First-principles data

| Compound | Case | Theory | Mean surface-adsorbate C-Cu bond length [Å] | Mean surface-adsorbate N-Cu bond length [Å] | Average Bader charge on each molecule's largest adsorbed fragment [e] | Supercell dipole moment change from the uninhibited surface, positive when the positive end points to the vacuum [e Å] |
|---|---|---|---|---|---|---|
| bare Cu(111) | inhibitor layer of (dimethylamino)dimethyl(octyl)silane (bound by SiMe2(nOct)(NMe2) → SiC12H28N* + ½ H2), 1.48 nm² cell, 0.7 molecules per nm² | r2SCAN+rVV10 | 2.02 | 2.20 | -0.38 | 0.89 |